Calculated properties

Formula & Space group & Functional & θ_D^el [K] \\
\hline
monoclinic TiVB6 & No. 8 & DFT-PBEsol & 1237 \\